First-principles data

Compound & Case & Theory & Distance from the Ir atom to its nearest neighbour, N (charge +2) [Å] & Displacement of the Ir atom from the lattice site (charge +2) [Å] & Distance from the Ir atom to its nearest neighbour, N (charge +1) [Å] & Displacement of the Ir atom from the lattice site (charge +1) [Å] & Distance from the Ir atom to its nearest neighbour, N (charge 0) [Å] & Displacement of the Ir atom from the lattice site (charge 0) [Å] \\
\hline
zinc-blende boron nitride & iridium dopant on a boron site & r2SCAN & 1.83 & 0.03 & 1.86 & 0.09 & 1.87 & 0.01 \\